DFT results

| Compound | Space group | System | Theory | Remark | Result |
|---|---|---|---|---|---|
| Ca4Se3 | R-3m | - | SevenNet-l3i5 (machine-learned potential) | - | volume 29.4 Å³/atom |
| Au5Ag | Cmmm | palladium dopant on a silver site (PdAg), substituted fraction x = 1/6 | BEEF-vdW | - | density of states within about 0.4 eV of the Fermi level 0.281 states/eV per atom |
| Rb2K2OBr2 | I4/mmm | neutral interstitial potassium (K_i), supercell size: 35 atoms | DFT-HSE06 | - | calculated widest gap near the Fermi level 1.760 eV; largest spin moment on one atom 0.023 μB |
| Ba10Sr5O13Br2 | P1 | large pair separation | DFT-HSE06 | doubtful: it includes the strain energy of another functional's geometry | interaction energy of the pair (negative for attraction) 0.097 eV |
| orthorhombic PtSi | Pnma | Pb substituting for Si, 6.25% Pb | DFT-HSE06 | - | density of states within about 0.4 eV of the Fermi level 0.213 states/eV per atom |
| Sc3Rh2Al(110) slab | P4/mmm | 6.8 Å thick | HISS | doubtful | density of states within about 0.2 eV of the Fermi level 0.484 states/eV per atom |
| MgTaN2(101) slab | I41/amd | 11.5 Å thick | r2SCAN+SOC | - | surface energy 2.49 J/m2 |
| La3Ni3Ge2 | Cmcm | - | BEEF-vdW | - | density of states within about 0.4 eV of the Fermi level 0.812 states/eV per atom |
| Hg5ZnS6 | P3m1 | cadmium dopant on a mercury site (CdHg) (site 2 of 5), substituted fraction x = 1/20 | optB88-vdW | - | calculated gap between filled and empty levels 0.000 eV |
| TiTa2Ru4Al | P4/mmm | (110) surface, 6.6 Å film | DFT-HSE06 | - | density of states within about 0.2 eV of the Fermi level 0.486 states/eV per atom |
| Sc3Cu4Sn2 | P31m | neutral copper vacancy (VCu) (6-fold site), 27-atom host supercell, chemical potentials taken from the elemental phases | OFR2 | doubtful: it includes the strain energy of another functional's geometry | formation energy 1.48 eV |
| Cs3La3Te5S | Cm | - | DFT-PBEsol | doubtful | electron effective mass 0.54 m_e |